Computed values

At the r²SCAN+rVV10 level, Al impurity replacing Hf at the 180° DW on (010) in the polar o-phase (Pca2_1) of Hf0.5Zr0.5O2 (same tetragonal pattern either side, aligned polar layers, cations layer-ordered with planes alternating along c, biaxial strain of -1% across the polar axis, charge state -1, defect position (0, 0, 0) relative to the non-polar parent cell, one defect per 53 Å² of wall) shows a shortest Al bond length at the most stable site at the domain wall of 1.83 angstrom, a QTAIM (Bader) net charge of Al at its lowest-energy position at the domain wall of 2.59 e, a distance from Al to its nearest bonded neighbor in the preferred domain of 1.84 angstrom and a net atomic charge of Al from Bader analysis, preferred domain of 2.59 e.